Calculations on an aluminum-for-silicon substitution (Al(Si)) (site 2 of 2) in GeSi3O8 (P-4, #81) (1 out of 6) with DFT (PBEsol) yield a ΔE_sub of 2.70 eV.
Calculations on a tellurium-for-selenium substitution (Te(Se)) (4-fold site) in Ti3Se4 (P63/m, #176) (1 out of 16) with PET-OMat-S (machine-learned potential) yield a ΔE_sub of 0.81 eV.
With DFT (PBE), we obtain for a zinc-for-nickel substitution (Zn(Ni)) in Fe3CoNi2 (Pmmm, #47) (1 out of 12) a ΔE_sub of 0.13 eV.
With SevenNet-l3i5 (machine-learned potential), we obtain for a mercury-for-cadmium substitution (Hg(Cd)) (site 3 of 3) in CdZnTe2 (P3m1, #156) (1 out of 12) a ΔE_sub of 0.63 eV.
With TPSS, we obtain for a sulfur-for-nitrogen substitution (S(N)) (next to 4 Ge) in Ge5SiN8 (R-3m, #166) (1 out of 16) (remark: doubtful: it includes the strain energy of another functional's geometry) a ΔE_sub of 3.32 eV.
Calculations on an antimony-for-lead substitution (Sb(Pb)) (site 3 of 3) in Pb6SeTe5 (P-3m1, #164) (1 out of 18) with PET-OMat-S (machine-learned potential) yield a ΔE_sub of 1.02 eV.
With PBE+D3(BJ), we obtain for an arsenic-for-tellurium substitution (As(Te)) (site 3 of 3) in Ti4S2Se3Te3 (P3m1, #156) (1 out of 9) a ΔE_sub of 1.06 eV.
Calculations on a potassium-for-barium substitution (K(Ba)) (9-fold site) in Ba4Ti2PtO10 (Cmce, #64) (1 out of 8) with AM05 (remark: doubtful: it includes the strain energy of another functional's geometry) yield a ΔE_sub of 3.38 eV.
Calculations on N substituting for P in In3Ga3P2As4 (P2) (1 in 4) with PBE+D3(BJ) yield a ΔE_sub of 1.13 eV.
With DFT (PBE), we obtain for a selenium-for-arsenic substitution (Se(As)) in Ta2Nb2AsP3 (C2, #5) (1 out of 4) (remark: doubtful: it includes the strain energy of another functional's geometry) a ΔE_sub of 0.04 eV.
With LAK, we obtain for a titanium-for-hafnium substitution (Ti(Hf)) in HfIr3 (Pm-3m, #221) (1 out of 8) (remark: doubtful: it includes the strain energy of another functional's geometry) a ΔE_sub of 0.47 eV.
With DFT (r2SCAN), we obtain for a gold-for-iridium substitution (Au(Ir)) in Nb3Ir (Pm-3n, #223) (1 out of 8) a ΔE_sub of 1.48 eV.
With DFT (PBEsol), we obtain for a tungsten-for-zirconium substitution (W(Zr)) in C14 ZrOs2 (1 out of 12) a ΔE_sub of 2.23 eV.
Calculations on a bromine-for-tellurium substitution (Br(Te)) in hexagonal ZnTe (P63mc, #186) (1 out of 18) with SevenNet-l3i5 (machine-learned potential) yield a ΔE_sub of -0.28 eV.
With PET-OMAD-S (machine-learned potential), we obtain for a bismuth-for-silicon substitution (Bi(Si)) (site 3 of 3) in ZrSiC2 (P3m1, #156) (1 out of 9) a ΔE_sub of 2.73 eV.
Calculations on a phosphorus-for-arsenic substitution (P(As)) in Rh2As (Fm-3m, #225) (1 out of 8) with PET-OMat-S (machine-learned potential) yield a ΔE_sub of -0.87 eV.
Calculations on a silicon-for-aluminum substitution (Si(Al)) (site 1 of 4) in CuAl7 (C2/m, #12) (1 out of 21) with PBE+D4 (remark: doubtful: the cell isn't fully relaxed) yield a ΔE_sub of 0.25 eV.
With r2SCAN+rVV10, we obtain for Bi substituting for Te (site 3 of 3) in Mo4S3Se2Te3 (Cm) (1 in 6) (remark: doubtful: it includes the strain energy of another functional's geometry) a ΔE_sub of 1.32 eV.
With DFT (PBEsol), we obtain for B substituting for N (site 2 of 3) in Hf3CN2 (P2/m) (1 in 8) a ΔE_sub of 2.63 eV.
With PET-OMat-S (machine-learned potential), we obtain for a gallium-for-cobalt substitution (Ga(Co)) (14-fold site) in Ru2Co3Si5 (P4/mmm, #123) (1 out of 12) a ΔE_sub of 2.86 eV.
With PET-OMat-S (machine-learned potential), we obtain for a strontium-for-sodium substitution (Sr(Na)) in monoclinic NaOH (P21/m, #11) (1 out of 16) (remark: doubtful) a ΔE_sub of -1.60 eV.
Calculations on a hafnium-for-yttrium substitution (Hf(Y)) (site 1 of 2) in Y2ScInN4 (P2/m, #10) (1 out of 8) with vdW-DF (remark: doubtful: it includes the strain energy of another functional's geometry) yield a ΔE_sub of 0.31 eV.
Calculations on an antimony-for-germanium substitution (Sb(Ge)) in ZnGeN2 (P3m1, #156) (1 out of 9) with DFT (PBE) (remark: doubtful) yield a ΔE_sub of 2.13 eV.
Calculations on a germanium-for-indium substitution (Ge(In)) in InAlN2 (Pmc21, #26) ((001) biaxial strain ε∥ = +0.8% (ordered-cell indexing), 1 of 8 sublattice sites) with revPBE+D3(BJ) (remark: doubtful: it includes the strain energy of another functional's geometry) yield a ΔE_sub of 0.91 eV.